First-principles data

compound & symmetry & system & lab value & theory & ΔE$_f$ [eV per atom] \\
\hline
YAlO$_3$ & Imma & - & YAlO3 (perovskite, Pnma): formation enthalpy = -1813.4 kJ/mol (298 K) & DFT-r2SCAN & -3.61 \\
CuBeO$_2$ & Pna2$_1$ & - & - & r²SCAN+U & -1.78 \\
ZnAl2SnO6 & R3 & - & - & r²SCAN+rVV10 & -2.55 \\
Mn5AgGe4 & R-3 & - & - & DFT-r2SCAN & -0.09 \\
Sc2SbSe & Pmmn & - & - & DFT-r2SCAN & -1.46 \\
Lu$_3$RhO$_6$ & R$\bar{3}$ & - & - & r²SCAN+rVV10 & -3.15 \\
CoNi$_2$Ge$_2$ & P2$_1$/m & - & - & DFT-r2SCAN & -0.16 \\
K$_2$TlBi$_2$F$_{10}$ & P2$_1$/c & - & - & DFT-r2SCAN & -2.61 \\
MgTa$_2$Mn & Fm$\bar{3}$m & no spin & - & DFT-r2SCAN & 0.43 \\
ZnAlN & P1 & - & - & DFT-r2SCAN & -1.04 \\
Zn$_2$TeS & P$\bar{4}$m2 & - & - & r²SCAN+rVV10 & -0.71 \\
Ti$_2$RuSi & P31m & - & - & DFT-r2SCAN & -0.81 \\
Mg$_3$Au$_2$Al$_5$ & C2/m & - & - & DFT-r2SCAN & -0.31 \\
TiCr$_2$In & P4$_2$/mmc & - & - & DFT-r2SCAN & 0.05 \\
CrTiF8 & C2/c & - & - & r²SCAN+U+rVV10 & -3.08 \\
Ga$_2$MoO$_6$ & P$\bar{3}$1m & - & - & DFT-r2SCAN & -1.99 \\
Ce$_6$Fe$_2$Ga & Immm & - & - & DFT-r2SCAN & -0.01 \\
AgIn6Ti16Se32 & R3m & - & - & DFT-r2SCAN & -1.11 \\
AmCo$_2$ & I4$_1$/amd & - & - & DFT-r2SCAN & 0.03 \\
GaNbMoO$_7$ & P$\bar{1}$ & - & - & r²SCAN+rVV10 & -2.38 \\
Fr$_8$Te$_3$ & Pm$\bar{3}$m & - & - & r²SCAN+rVV10 & -0.91 \\
TiGeRuO$_6$ & Cmm2 & - & - & DFT-r2SCAN & -2.09 \\
La$_8$Ir$_5$Cu & I$\bar{4}$ & - & - & DFT-r2SCAN & -0.68 \\
Pt$_3$InAs$_5$ & Iba2 & - & - & r²SCAN+rVV10 & -0.55 \\